Simulation summary

We ran optPBE-vdW on HfPSe in Immm, orthorhombic and found that its density of states within about 0.2 eV of the Fermi level is 0.185 states/eV per atom.
We ran SCAN on PdIn in P6/mmm and found that its density of states within about 0.2 eV of the Fermi level is 0.382 states/eV per atom.
We ran LDA on AlGe in Cmc2₁, orthorhombic and found that its density of states within about 0.2 eV of the Fermi level is 0.161 states/eV per atom and its mean Fermi velocity is 10.51 10⁵ m/s.
When RuRhPtAl3 in Amm2 is calculated with AM05, the density of states within about 0.2 eV of the Fermi level is 0.221 states/eV per atom.